First-principles data

Calculations on interstitial H paired with a substitutional P dopant in germanium (at the measured lattice, charge 0, atom: Ge with 1 P at 2.38 Å and 3 Ge at 2.45 to 2.47 Å, 2.4 Å from the defect) with r²SCAN yield a Ge Bader charge q (ground state) of 0.17 e and a shift in the QTAIM atomic charge of Ge from its value in the defect-free crystal of 0.17 e.
Calculations on a vacancy of O next to a vacancy of O in rutile GeO2 (P42/mnm) (charge +2, atom: Ge with 4 O at 1.86 to 1.90 Å, 1.9 Å from the defect) with r²SCAN (remark: the vacancy's electrons may be shared out unevenly) yield a Ge Bader charge q (ground state) of 1.90 e and a shift in the QTAIM atomic charge of Ge from its value in the defect-free crystal of -0.68 e.